{"compound": "Na6S5O", "space_group": "P3", "method": "GGA-PBEsol", "lattice parameter a [Å]": 7.479, "unit cell dimension c [Å]": 5.311}
{"compound": "vacancy-ordered double perovskite Cs2PtBr6", "system": "(110) surface plane, 7.5 Å film", "method": "HSE06@PBE", "ionization energy [eV]": 7.21}
{"compound": "MoPb2", "space_group": "P6422", "system": "(0001) surface plane, 7.6 Å film", "method": "GGA-PBEsol", "work function [eV]": 3.82}
{"compound": "ordered Al0.75Ga0.25As", "space_group": "P-43m", "method": "GGA-PBEsol", "VRH shear modulus G [GPa]": 39.87, "Young's modulus (Voigt–Reuss–Hill average) [GPa]": 101.0, "excess enthalpy over a mechanical mixture of F-43m AlAs and F-43m GaAs [meV/atom]": 2.380, "Poisson's ratio ν_H in the Hill approximation": 0.267, "empirically estimated Vickers hardness [GPa]": 6.021, "polycrystalline longitudinal sound velocity [km s⁻¹]": 5.549}
{"compound": "MgGeO3", "space_group": "C2/m", "system": "(100) surface plane, 18.5 Å film", "method": "rigid-ion Morse (force field)", "specific surface energy [J/m^2]": 0.71}
{"compound": "rock-salt NaF", "space_group": "Fm-3m", "system": "(001) surface, 13.9 Å film", "method": "GGA-PBEsol", "specific surface energy [J/m^2]": 0.29}
{"compound": "ordered KTa0.5Nb0.5O3", "space_group": "P4/mmm", "system": "point defect Cl_O (next to 2 Ta), 8.33% Cl", "method": "GGA-PBEsol", "unit cell dimension c [Å]": 7.952, "average of the 2 shortest interatomic distances from the doping site [Å]": 2.375, "relative change in volume per atom [%]": 6.179}
{"compound": "Ga3In2AsSb4", "space_group": "Cm", "method": "GGA-PBEsol", "formation enthalpy [eV atom⁻¹]": -0.12}
{"compound": "CdGeN2", "space_group": "P3m1", "system": "(11-20) surface plane, 4.9 Å film", "method": "MACE-MPA-0 (machine-learned potential)", "specific surface energy [J/m^2]": 0.84}
{"compound": "3C-Ag", "system": "(110) surface plane, 13.2 Å film", "measured": "Ag (Fm-3m): mean surface energy 1.14 J/m² (crystal-vapor)", "method": "GGA-PBE", "specific surface energy [J/m^2]": 0.85}
{"compound": "Y3ScO6", "space_group": "R3", "system": "point defect Hf_Y (site 2 of 3), 1 in 9", "method": "HSE", "remark": "doubtful", "total magnetization of the cell [Bohr magnetons]": 1, "highest spin moment of any atom [Bohr magnetons]": 0.354}
{"compound": "La4N3H3", "space_group": "P2/m", "system": "(100) surface plane, 18.0 Å film", "method": "GGA-PBEsol", "separation of the film's two opposite outermost atomic planes [Å]": 16.33, "shortest interatomic distance [Å]": 2.160}
{"compound": "NbMoS4", "space_group": "P-3m1", "method": "r²SCAN+D3(BJ)", "remark": "doubtful", "D(E) averaged from about 0.4 eV below to about 0.4 eV above E_F [states/eV per atom]": 0.341}
{"compound": "L11 PtCu", "space_group": "R-3m", "system": "neutral Cu vacancy, 32-atom cell", "method": "GGA-PBEsol", "D(E) averaged from about 0.4 eV below to about 0.4 eV above E_F [states/eV per atom]": 0.566}
{"compound": "PdTeSe", "space_group": "P3m1", "system": "(11-20) surface plane, 9.7 Å film", "method": "GGA-PBEsol", "work function [eV]": 4.63}
{"compound": "ordered In0.5Ga0.5As0.5Sb0.5", "space_group": "Pmm2", "system": "(100) surface plane, 10.9 Å film", "method": "GGA-PBE", "electron affinity χ [eV]": 4.10}
{"compound": "SnGe7Si2", "space_group": "Cm", "system": "As substituting for Ge (site 4 of 7), 1 in 21", "method": "GGA-PBEsol", "D(E) averaged from about 0.4 eV below to about 0.4 eV above E_F [states/eV per atom]": 0.157}
{"compound": "MoVSe4", "space_group": "P-6m2", "system": "point defect Cr_Mo, 1 in 4", "method": "PBE+D3(BJ)", "substitution energy E_sub [eV]": 0.74}
{"compound": "berndtite (SnS2)", "space_group": "P-3m1", "system": "free-standing 2D crystal, 4 layers", "method": "r²SCAN+rVV10", "directionally averaged hole effective mass (harmonic mean) [m₀]": 2.394}
{"compound": "CoPdSi2", "space_group": "P21", "system": "(001) surface plane, 13.8 Å film", "method": "GGA-PBEsol", "avg. NN distance r_NN [Å]": 2.330, "separation of the film's two opposite outermost atomic planes [Å]": 12.79, "shortest interatomic distance [Å]": 2.245}
{"compound": "ordered AlP0.5As0.25Sb0.25", "space_group": "Cm", "system": "(010) surface plane, 4.1 Å film", "method": "HSE06@PBE", "electron affinity χ [eV]": 3.42}
{"compound": "TiGeSi", "space_group": "F222", "system": "(110) surface plane, 6.4 Å film", "method": "GGA-PBE", "D(E) averaged from about 0.2 eV below to about 0.2 eV above E_F [states/eV per atom]": 0.482}
{"compound": "D019 MgCd3", "space_group": "P63/mmc", "system": "(0001) surface, 5.1 Å film", "measured": "bulk MgCd3 (DO_19, P63/mmc): band gap 0 eV (a metal, no gap)", "method": "r²SCAN", "calculated band gap E_g [eV]": 0.00}
{"compound": "SrPd2BiP", "space_group": "I4mm", "system": "(110) surface, 8.9 Å film", "method": "r²SCAN+rVV10", "remark": "doubtful: the cells may differ in a second way, such as a distortion that only some of them made, so their differences needn't come from the stated change", "D(E) averaged from about 0.2 eV below to about 0.2 eV above E_F [states/eV per atom]": 0.346}
{"compound": "Bi3SbI12", "space_group": "R3", "method": "AM05", "remark": "doubtful: it includes the strain energy of another functional's geometry", "excess enthalpy over a mechanical mixture of R-3 BiI3 and R-3 SbI3 [meV/atom]": 0.347}
{"compound": "PtSSe", "space_group": "P3m1", "system": "Al substituting for Pt (next to 6 Se), 1 in 8", "method": "r²SCAN", "remark": "doubtful", "total magnetization of the cell [Bohr magnetons]": 0.001, "highest spin moment of any atom [Bohr magnetons]": 0.000}
{"compound": "InGaAu2S6", "space_group": "P1", "method": "PET-MAD-S 1.6 (machine-learned potential)", "average volume per atom [A^3/atom]": 22.9}
{"compound": "fcc Pt", "system": "point defect Ni_Pt, 6.25% Ni", "method": "r²SCAN", "D(E) averaged from about 0.4 eV below to about 0.4 eV above E_F [states/eV per atom]": 1.535}
{"compound": "Pt2NiCd", "space_group": "C2/m", "system": "(010) surface, 6.9 Å film", "method": "GGA-PBE", "calculated band gap E_g [eV]": 0.00}
{"compound": "Ni2TiO4", "space_group": "Fd-3m", "method": "LDA", "highest spin moment of any atom [Bohr magnetons]": 1.479}
{"compound": "TiClF", "space_group": "P63/mmc", "system": "(11-20) surface plane, 4.0 Å film", "method": "LDA", "calculated band gap E_g [eV]": 0.00}
{"compound": "TiPt3", "space_group": "Cmmm", "system": "under -0.5% of biaxial strain in the (110) plane", "method": "GGA-PBEsol", "D(E) averaged from about 0.4 eV below to about 0.4 eV above E_F [states/eV per atom]": 0.563}